First-principles data

Q: What does LAK on r2SCAN geometries give for α-Ga2O3 (R-3c) with Ge at 3.12% of the Ga positions and a dopant density of 1.3 × 10²¹ /cm³ (periodic neutral impurities, r2SCAN lattice of the undoped host, spin-orbit coupling neglected) (remark: not checked against measurements)?
A: The number of conduction electrons per impurity atom is 1.

Q: What does HSE06 on r2SCAN geometries give for Zn-site-doped ZnO (P63mc, [As]/([As]+[Zn]) = 6.25%, N_As = 2.6×10²¹ cm⁻³) (q = 0 dopants in a periodic supercell, undoped-host r2SCAN lattice parameters, site symmetry C_s, scalar-relativistic) (remark: not checked against measurements; one dopant per cell can't show mixed charge states)?
A: The number of conduction electrons per impurity atom is 1.

Q: What does LAK on r2SCAN geometries give for heavily sulfur-doped 3C-SiC (F-43m) with 1.56% silicon-site substitution (7.6×10²⁰ cm⁻³) (periodically repeated neutral impurity with -43m point symmetry, at the pure host's r2SCAN lattice constants, SOC not included) (remark: not checked against measurements; another form is close in energy, and other methods may prefer it)?
A: The number of conduction electrons per impurity atom is 2.

Q: What does TASK on r2SCAN geometries give for AlP (F-43m) at a substitutional Si doping level of 7.6×10²⁰ cm⁻³ (Al-site dopant fraction x = 3.12%) (periodic neutral impurities, r2SCAN lattice of the undoped host, spin-orbit coupling neglected) (remark: not checked against measurements)?
A: The number of conduction electrons per impurity atom is 1.

Task: estimate the LAK on r2SCAN geometries result for α-Ga2O3 in space group R-3c with Ge on 1.56% of its Ga sites, N(Ge) = 6.5×10²⁰ cm⁻³ (periodic neutral impurities, r2SCAN lattice of the undoped host, spin-orbit coupling neglected) (remark: not checked against measurements).
Answer: number of conduction electrons per impurity atom 1

Q: What does HSE06 on r2SCAN geometries give for orthorhombic Pmc2₁ MgZnO2 with H at 1.3×10²¹ cm⁻³ on 3.12% of O sites (ordered alloy, periodic array of neutral dopants, site beside 2 Mg and 2 Zn, at the undoped r2SCAN lattice, site symmetry m, no spin-orbit coupling) (remark: not checked against measurements; another form is close in energy, and other methods may prefer it)?
A: The number of conduction electrons per impurity atom is 1.

Task: estimate the DFT-r2SCAN result for ZnO (space group P63mc) with 1.39% P occupancy of the Zn sites (5.9×10²⁰ P atoms per cm³) (periodically repeated neutral impurity with 3m point symmetry, at the pure host's r2SCAN lattice constants, SOC not included) (remark: not checked against measurements).
Answer: number of conduction electrons per impurity atom 3

Q: What does TASK on r2SCAN geometries give for Si-doped BP (F-43m, 6.25% of B sites substituted, 2.7×10²¹ cm⁻³) (periodic neutral impurities, r2SCAN lattice of the undoped host, spin-orbit coupling neglected) (remark: not checked against measurements)?
A: The number of conduction electrons per impurity atom is 1.

Task: estimate the TASK on r2SCAN geometries result for R3m-structured InGaZnO4 with 4.9×10²⁰ Nb atoms per cubic centimeter in place of 4% of its Ga atoms (periodically doped crystal, Ga and Zn segregated by layer, neutral dopants in a C_s configuration, cell held at the pristine r2SCAN size and shape, no spin-orbit interaction) (remark: not checked against measurements).
Answer: number of conduction electrons per impurity atom 2